First-principles data

Task: estimate the r²SCAN result for Al₄ZrSc₅ in P4/mmm.
Answer: rigidity modulus 44.2 GPa, modulus of elasticity in tension 112 GPa, Poisson's ratio σ 0.27, calculated density 3.49 g/cm3, bulk modulus of elasticity 79.4 GPa and universal anisotropy index A^U 5.6

Task: estimate the r²SCAN result for SnNi₂Mg in P6₃/mmc.
Answer: ε_1 at 633 nm 2.7 and ε_2 at 633 nm 8.7

Q: What does r2SCAN+rVV10 give for C₆H₈O₃ in P2₁/c?
A: The avg. Bader charge (C) is 0.43 e, the avg. Bader charge (H) is 0.14 e and the avg. Bader charge (O) is -1.24 e.

Q: What does r²SCAN give for CaSc2S4 in Fd-3m?
A: The E above hull is 75 meV atom⁻¹, the atomization energy per atom is 5.34 eV per atom and the calculated density is 2.57 g/cm3.

Task: estimate the r²SCAN result for Sr₂O₅S in C2/m.
Answer: E above hull 78 meV atom⁻¹, atomization energy per atom 5.08 eV per atom and calculated density 3.87 g/cm3

Task: estimate the r2SCAN+rVV10 result for AgCs₂I in Cmcm.
Answer: E_f -0.81 eV per atom

Task: estimate the r²SCAN result for Rh₄Mn₃Si in I4/mmm.
Answer: compression modulus 194 GPa

Q: What does r²SCAN give for Pd₂Ni₂Ti₂ZrAs₄ in Pm?
A: The Zr 4d contribution to N(E_F) in states per eV per Zr atom is 0.23, the Ti 3d contribution to N(E_F) in states per eV per Ti atom is 0.37, the Ni 3d contribution to N(E_F) in states per eV per Ni atom is 0.16, the Pd 4d contribution to N(E_F) in states per eV per Pd atom is 0.082, the As 4s contribution to N(E_F) in states per eV per As atom is 0.004 and the As 4p contribution to N(E_F) in states per eV per As atom is 0.070.

Task: estimate the r2SCAN+U result for FeYGe₂O₇ in C2/m.
Answer: rigidity modulus 28.8 GPa, modulus of elasticity in tension 79.9 GPa, Poisson's ratio σ 0.39, calculated density 4.90 g/cm3, bulk modulus of elasticity 106 GPa and universal anisotropy index A^U 16

Task: estimate the r²SCAN result for RuCr₂C in R3m.
Answer: Cr 3d electron count per atom (filled states) 5.0, E_F-referenced center of mass of the occupied Cr 3d partial DOS -2.78 eV, Ru 4d electron count per atom (filled states) 7.2, E_F-referenced center of mass of the occupied Ru 4d partial DOS -2.76 eV, C 2p electron count per atom (filled states) 3.2 and E_F-referenced center of mass of the occupied C 2p partial DOS -5.25 eV

Task: estimate the r2SCAN+rVV10 result for PuAg₂Tl₂Te₄ in C2/m.
Answer: largest sphere-integrated spin magnetic moment 4.72 μB

Task: estimate the r²SCAN result for Ru₃Ti₂Sb₂ in R3m.
Answer: bandgap pressure coefficient α_P -2.2 meV/GPa, calculated band gap volume deformation potential 0.42 eV, calculated direct band gap deformation potential ∂E_g,dir/∂ln V -1.24 eV and bulk modulus of elasticity 193 GPa

Q: What does r²SCAN give for CrFe2Zn in Cmmm?
A: The Im ε_inter at ħω = 0.5 eV is 74, the Im ε_inter at ħω = 0.75 eV is 55, the Im ε_inter at ħω = 1 eV is 40, the Im ε_inter at ħω = 1.25 eV is 34, the Im ε_inter at ħω = 1.5 eV is 25 and the Im ε_inter at ħω = 2 eV is 24.

Q: What does r²SCAN give for Pt₅Co₂₄ in I4̄3m?
A: The saturation magnetization is 1.61 T and the spin polarization at E_F is -71 %.

Task: estimate the r²SCAN result for SrPt(PO4)2 in C2/m.
Answer: E_f -2.21 eV per atom

Q: What does r2SCAN+U+rVV10 give for ThCu₂RbCl₈ in P1̄?
A: The largest sphere-integrated spin magnetic moment is 0.31 μB.